DFT results

- PbCsClI₂ (space group Pmmm): PBEsol (remark: doubtful: it includes the strain energy of another functional's geometry) formation enthalpy -1.27 eV per atom
- CuPbK₂Cl₆ (space group Fm3̄m): PBEsol formation enthalpy -1.31 eV per atom
- rock-salt zirconium monoxide: LDA (remark: doubtful: it includes the strain energy of another functional's geometry) formation enthalpy -2.80 eV per atom
- Ga₂NP (space group P3̄m1): rev-vdW-DF2 formation enthalpy 0.26 eV per atom
- Hf₇Ba₂S₁₆ (space group R3̄): r2SCAN (remark: doubtful: it includes the strain energy of another functional's geometry) formation enthalpy -1.86 eV per atom
- SnTaCa₂O₆ (space group P4/mmm): LDA formation enthalpy -2.76 eV per atom
- BiTe3 (space group R3m): PBE+D3(BJ) formation enthalpy 0.02 eV per atom
- Tl₂Ni₃CrSe₄ (space group P4̄m2): rev-vdW-DF2 formation enthalpy -0.27 eV per atom
- Ge₁₃Sn₃ (space group Cm): PET-OMat-S (machine-learned potential) formation enthalpy 0.04 eV per atom
- AlIn₆As₇ (space group R3m): PBEsol+D3 formation enthalpy -0.24 eV per atom
- AlBAs₂ (space group P3̄m1): LDA formation enthalpy 0.17 eV per atom
- Cr₂NF (space group R3̄m): PBEsol (remark: doubtful) formation enthalpy -0.92 eV per atom
- GeZrO₃ (space group Pnma): PBE (remark: doubtful: it includes the strain energy of another functional's geometry) formation enthalpy -2.34 eV per atom
- GeSiO₄ (space group Cmmm): PBE formation enthalpy -2.04 eV per atom
- MoWGeSi₃ (space group P4mm): SCAN (remark: doubtful: it includes the strain energy of another functional's geometry) formation enthalpy -0.28 eV per atom
- palladium(II) selenide (space group P6₃/mmc): PBE formation enthalpy -0.27 eV per atom
- AlTlPAs (space group R3m): PET-OMAD-S (machine-learned potential) formation enthalpy -0.11 eV per atom
- Ru₂TaTi (space group P2/m): LDA formation enthalpy -0.15 eV per atom
- HgZnAg₂As₂S₆ (space group P1): LDA formation enthalpy -0.33 eV per atom
- Al₄Ga₂As₃Sb₃ (space group Cm): PBEsol formation enthalpy -0.23 eV per atom
- SnGeSiO₆ (space group P2): PBEsol formation enthalpy -1.91 eV per atom
- IrFeVGe (space group F4̄3m): SevenNet-l3i5 (machine-learned potential) (remark: not the ground state) formation enthalpy -0.23 eV per atom
- B₄C₂Sn (space group R3m): r2SCAN+rVV10 (remark: doubtful: it includes the strain energy of another functional's geometry) formation enthalpy 0.81 eV per atom
- TiTaSi2 (space group R-3m): PBE (remark: doubtful: it includes the strain energy of another functional's geometry) formation enthalpy -0.26 eV per atom